{"formula": "H interstitial near the amorphous HfO2/amorphous SiO2 interface", "case": "0.8 Å from interface 1 in a-SiO2, bonded to 1 O for q = +1 and to 1 Hf for q = -1", "xc": "HSE06 hybrid DFT", "remark": "one site in one model; a metastable level; the H stays a proton, with its electrons on the stack's own atoms; not converged with the cell's size; this method missed its lab check; includes rebonding", "energy of the vertical 0 → +1 charge transition level measured from the valence band edge of amorphous HfO2 [eV]": 3.11, "Franck-Condon shift in the final state of the 0 → +1 charge transition [eV]": 1.80, "offset ΔQ of the potential energy minima in the configuration coordinate diagram, +1/0 [amu^½ Å]": 11.5}